Calculations on tetragonal zircon BiVO4 (I41/amd) (+4.5% uniaxial strain along [001], other dimensions held) with PET-OMAD-S (machine-learned potential) yield an energy relative to the unstrained structure of 21.01 meV per atom and a uniaxial stress (+ tensile, − compressive) of 9.784 GPa.
With LDA, we obtain for ZrSi₂C₃ (Imm2) ((100)-plane biaxial strain: -1.2%) a calculated min. direct gap of 0.266 eV.